Computed values

| compound | symmetry | case | method | result |
|---|---|---|---|---|
| orthorhombic TiW | Cmmm | +3% uniaxial strain along [010] | r2SCAN | lowest optical phonon at the zone centre (negative if imaginary) 146.1 cm⁻¹ |
| tetragonal Sr2AlNbO6 (strontium aluminum niobate) | P4/mmm | - | MACE-MPA-0 (machine-learned potential) | bulk modulus 158 GPa |